Simulation summary

1. Y5ScCu4 (P4/mmm): r2SCAN DOS at the Fermi level 0.64 per eV per atom
2. Y5GaSi2 (I4/mcm): r2SCAN DOS at the Fermi level 0.53 per eV per atom
3. Pd7In (I4/mmm): r2SCAN DOS at the Fermi level 1.21 per eV per atom
4. BaZn2Ga6 (P4/mmm): r2SCAN DOS at the Fermi level 0.30 per eV per atom
5. CoIr3 (I4/mmm): r2SCAN DOS at the Fermi level 0.73 per eV per atom
6. Zr2GaN (R3m): r2SCAN DOS at the Fermi level 0.37 per eV per atom
7. Pt5Ge (C2/m): r2SCAN DOS at the Fermi level 0.70 per eV per atom
8. BaMgIrZn2 (P4/mmm): r2SCAN DOS at the Fermi level 0.53 per eV per atom
9. La3YS4 (C2/m): r2SCAN DOS at the Fermi level 0.53 per eV per atom
10. PdPt2Cu (Imma): r2SCAN DOS at the Fermi level 0.86 per eV per atom
11. V (Fd-3m): r2SCAN DOS at the Fermi level 1.53 per eV per atom
12. Ca4Ag2ZnIn (R-3m): r2SCAN DOS at the Fermi level 0.49 per eV per atom